{"compound": "clean (100) surface of TiN", "system": "reaction [C4H7O]* + Ru(chd)(CO)3 → [C4H7O]Ru(chd)(CO)2* + CO (Ru(chd)(CO)3 = tricarbonyl(1,3-cyclohexadiene)ruthenium) at a full inhibitor layer of butanal (bound by butanal → C4H7O* + ½ H2; 5.6 per nm²), cell footprint 1.78 nm², gas pressure set to 10 Pa", "method": "transition-state theory on r²SCAN+rVV10", "remark": "not checked against measurements; from a constrained structure, not a true saddle; with estimated vibrations", "log10 of the reaction probability per collision (250 °C)": -48.0}
{"compound": "Mo(110) (clean surface)", "system": "reaction MoOCl4 → MoOCl3* + Cl* at a full inhibitor layer of bis(dimethylamino)dimethylsilane (bound by SiMe2(NMe2)2 → SiC6H17N2* + ½ H2; 2.0 per nm²), cell footprint 1.54 nm², gas pressure set to 10 Pa", "method": "transition-state theory on r²SCAN+rVV10", "remark": "not checked against measurements; an upper limit; the inhibitors move aside, over an unknown barrier; with estimated vibrations", "log10 of the reaction probability per collision (400 °C)": 0.0}
{"compound": "the gas-phase reaction Hf(CH3O)(MeCp)2(CH3) + HOSiH2OSiH2OH → Hf(OSiH2OSiH2OH)(CH3O)(MeCp)(CH3) + MeCpH", "system": "second reactant: a molecular model of a pair of neighbouring silanols; surface modeled: silica; MeCpH: 1-methylcyclopentadiene", "method": "transition-state theory with Eckart tunneling on ωB97M-V//ωB97X-D3(BJ)", "remark": "not checked against measurements; a proton relay through the neighboring OH wasn't searched, and can be far lower", "log10 of the reaction probability per collision (100 °C, high-pressure limit)": -11.7, "log10 of the reaction probability per collision (200 °C, high-pressure limit)": -11.0, "log10 of the reaction probability per collision (300 °C, high-pressure limit)": -10.5, "log10 of the reaction probability per collision (400 °C, high-pressure limit)": -10.1}
{"compound": "gas-phase ligand exchange Ir(EtCp)(chd) + Al(CH3)3 → Ir(CH3)(chd) + Al(EtCp)(CH3)2", "system": "chd: 1,3-cyclohexadiene", "method": "transition-state theory with Eckart tunneling on ωB97M-V//ωB97X-D3(BJ)", "remark": "not checked against measurements; in ωB97M-V at 300 °C it's limited by the products' separation, so only an upper bound", "log10 of the reaction probability per collision (100 °C, high-pressure limit)": -25.1, "log10 of the reaction probability per collision (200 °C, high-pressure limit)": -19.5, "log10 of the reaction probability per collision (300 °C, high-pressure limit)": -16.1, "log10 of the reaction probability per collision (400 °C, high-pressure limit)": -14.4}
{"compound": "amorphous TiO₂ surface with an OH density of 4.1 nm⁻²", "system": "reaction [C6H6N]* + MoCl5 → Cl* + [C6H6N]MoCl4 at a full inhibitor layer of aniline (bound by aniline + OH* → C6H6N* + H2O; 2.7 per nm²), cell footprint 1.46 nm², gas pressure set to 10 Pa", "method": "transition-state theory on HSE06-D3(BJ)//r²SCAN+rVV10", "remark": "not checked against measurements; from a constrained structure, not a true saddle; one patch of a glass that a learned potential made; the products lie above the transition state; with estimated vibrations", "log10 of the reaction probability per collision (400 °C)": 0.0}
{"compound": "formation of ZrCl₃ and CH₃Cl from ZrCl₄ and CH₃ via gas-phase abstraction", "method": "transition-state theory with Eckart tunneling on ωB97M-V//ωB97X-D3(BJ)", "remark": "not checked against measurements", "log10 of the reaction probability per collision (100 °C, high-pressure limit)": -16.8, "log10 of the reaction probability per collision (200 °C, high-pressure limit)": -14.0, "log10 of the reaction probability per collision (300 °C, high-pressure limit)": -12.1, "log10 of the reaction probability per collision (400 °C, high-pressure limit)": -10.8}
{"compound": "hydroxylated monoclinic ZrO2(-111), with 4.5 bridging OH per nm²", "system": "reaction O-H* + HfCl4 → O-HfCl3* + HCl at a full inhibitor layer of trimethoxy(propyl)silane (bound by Si(nPr)(OMe)3 + H* → SiC5H13O2* + CH4O; 2.3 per nm²), less one molecule per cell,, 1.33 nm² cell, gas at 10 Pa", "method": "transition-state theory on optB88-vdW//r²SCAN+rVV10", "remark": "not checked against measurements; no saddle was found; the products lie above the transition state; with estimated vibrations", "log10 of the reaction probability per collision (250 °C)": 0.0}
{"compound": "amorphous SiO₂ surface with an OH density of 4.1 nm⁻²", "system": "reaction [C4H9O3P]H* + Hf(NEtMe)4 → [C4H9O3P]Hf(NEtMe)3* + HNEtMe (Hf(NEtMe)4 = tetrakis(ethylmethylamido)hafnium) at a full inhibitor layer of butylphosphonic acid (bound by BuPO3H2 + OH* → PC4H10O3* + H2O; 3.4 per nm²), less one molecule per cell,, cell footprint 1.45 nm², gas pressure set to 10 Pa", "method": "transition-state theory on ωB97M-V//r²SCAN+rVV10", "remark": "not checked against measurements; an upper limit; one patch of a glass that a learned potential made; the slab has a lower form; with estimated vibrations", "log10 of the reaction probability per collision (250 °C)": 0.0}
{"compound": "gas-phase silylation Rh(C2H4)2Cp + SiH4 → Rh(C2H4)2(SiH3) + CpH", "method": "transition-state theory with Eckart tunneling on ωB97M-V//ωB97X-D3(BJ)", "remark": "not checked against measurements; a lower saddle may exist", "log10 of the reaction probability per collision (100 °C, high-pressure limit)": -24.1, "log10 of the reaction probability per collision (200 °C, high-pressure limit)": -19.9, "log10 of the reaction probability per collision (300 °C, high-pressure limit)": -17.1, "log10 of the reaction probability per collision (400 °C, high-pressure limit)": -15.2}
{"compound": "the gas-phase oxidative addition Ru(chd)(CO)2 + CH4 → RuH(CH3)(chd)(CO)2", "system": "chd: 1,3-cyclohexadiene", "method": "transition-state theory with Eckart tunneling on ωB97M-V//ωB97X-D3(BJ)", "remark": "this method missed its lab check on rates; may be far slower at low pressure", "log10 of the reaction probability per collision (100 °C, high-pressure limit)": -12.5, "log10 of the reaction probability per collision (200 °C, high-pressure limit)": -10.8, "log10 of the reaction probability per collision (300 °C, high-pressure limit)": -9.6, "log10 of the reaction probability per collision (400 °C, high-pressure limit)": -8.7}
{"compound": "OH-terminated a-WO₃ (4.1 OH/nm²) as a model for tungsten native oxide", "system": "reaction Ru(cymene)(chd) → Ru(cymene)* + chd (Ru(cymene)(chd) = (1,3-cyclohexadiene)(p-cymene)ruthenium), cell footprint 1.46 nm², gas pressure set to 10 Pa", "method": "transition-state theory on HSE06-D3(BJ)//r²SCAN+rVV10", "remark": "r2SCAN+rVV10 missed its lab check on sticking probabilities; a lower path may exist; an upper limit; from a constrained structure, not a true saddle; its electronic state is in doubt; one patch of a glass that a learned potential made; with estimated vibrations", "log10 of the reaction probability per collision (250 °C)": -14.2}
{"compound": "amorphous Al2O3 with 7.2 OH per nm²", "system": "reaction [C6H6N]* + MoOF4 → F* + [C6H6N]MoOF3 at a full inhibitor layer of aniline (bound by aniline + OH* → C6H6N* + H2O; 4.5 per nm²), less one molecule per cell,, 1.11 nm² cell, gas at 10 Pa", "method": "transition-state theory on HSE06-D3(BJ)//r²SCAN+rVV10", "remark": "not checked against measurements; from a constrained structure, not a true saddle; one patch of a glass that a learned potential made; the slab has a lower form; with estimated vibrations", "log10 of the reaction probability per collision (400 °C)": -5.3}